When orthorhombic RhAc₄LiO₈ (Cmmm, No. 65) is calculated with r2SCAN, the number of electrons in occupied 4d states per Rh atom is 7.2, the occupied Rh 4d band center relative to the valence band maximum is -2.96 eV, the number of electrons in occupied 6d states per Ac atom is 1.1, the occupied Ac 6d band center relative to the valence band maximum is -2.53 eV, the number of electrons in occupied 5f states per Ac atom is 0.4 and the occupied Ac 5f band center relative to the valence band maximum is -1.91 eV.

When ZnGa4Al15 (P4/mmm) is calculated with r2SCAN, the nearest-neighbour spacing d(Al–Al) is 2.80 Å, the shortest Zn–Al bond length is 2.80 Å and the shortest Ga–Al bond length is 2.83 Å.

We ran r2SCAN+rVV10 on triclinic C₆H₂₀FeN₁₄O₈ (P1̄, No. 2) and found that its number of electrons in occupied 3d states per Fe atom is 6.1, its occupied Fe 3d band center relative to the valence band maximum is -3.09 eV, its number of electrons in occupied 2p states per C atom is 1.9, its occupied C 2p band center relative to the valence band maximum is -7.24 eV, its number of electrons in occupied 2p states per O atom is 5.0 and its occupied O 2p band center relative to the valence band maximum is -6.52 eV.

We ran r2SCAN+U on monoclinic KCrCO₇P (P2₁, No. 4) and found that its average partial charge on potassium by Bader partitioning is 0.91 e, its average partial charge on chromium by Bader partitioning is 2.16 e, its average partial charge on carbon by Bader partitioning is 2.33 e, its average partial charge on phosphorus by Bader partitioning is 3.90 e and its average partial charge on oxygen by Bader partitioning is -1.33 e.

We ran r2SCAN on orthorhombic PdLa₂Si₃ (Fmmm, No. 69) and found that its nearest-neighbour spacing d(Si–Si) is 2.38 Å, its shortest Pd–Si bond length is 2.42 Å, its shortest La–Si bond length is 3.22 Å and its shortest La–Pd bond length is 3.26 Å.

We ran HSE06 on TlBa2YCu2O7 (P4/mmm) and found that its calculated energy band gap is 2.47 eV.

We ran r2SCAN+rVV10 shifted to the HSE06 gap on monoclinic NpBi₂Rb₂S₆ (C2/m, No. 12) and found that its static index of refraction (electronic only) is 2.43, its optical dielectric constant is 5.90, its index of refraction at 589 nm is 2.59, its static electronic birefringence is 0.270, its Δn at 589 nm is 0.352 and its direct optical absorption onset E_onset at 1 μm⁻¹ is 2.80 eV.

We ran r2SCAN on monoclinic SnNi₄Mn (C2/m, No. 12) and found that its average partial charge on manganese by Bader partitioning is 0.65 e, its average partial charge on nickel by Bader partitioning is -0.25 e and its average partial charge on tin by Bader partitioning is 0.36 e.

When Ti2V4C3S3 (C2/c) is calculated with HSE06, the calculated smallest direct gap is 0.47 eV.

When triclinic CrPdTe₆ (P1̄, No. 2) is calculated with r2SCAN+rVV10, the N(EF) including spin-orbit coupling is 0.41 per eV per atom.

We ran r2SCAN shifted to the HSE06 gap on monoclinic K₂BiCO₇P (P2₁/m, No. 11) and found that its static index of refraction (electronic only) is 1.65, its optical dielectric constant is 2.74, its index of refraction at 589 nm is 1.68, its static electronic birefringence is 0.049, its Δn at 589 nm is 0.049 and its Vd is 35.

When monoclinic CH₄NaO₇P₂Sm (P2₁/c, No. 14) is calculated with r2SCAN+rVV10, the shear modulus of elasticity is 38.5 GPa, the modulus of elasticity is 96.1 GPa, the lateral contraction ratio ν is 0.25, the D_calc is 3.65 g/cm3, the B is 61.0 GPa and the universal anisotropy index A^U is 0.39.